[r²SCANh] fluorite cerium dioxide: formation enthalpy = -3.73 eV atom⁻¹ [experiment: formation enthalpy -1089 kJ/mol (fluorite, 298 K)]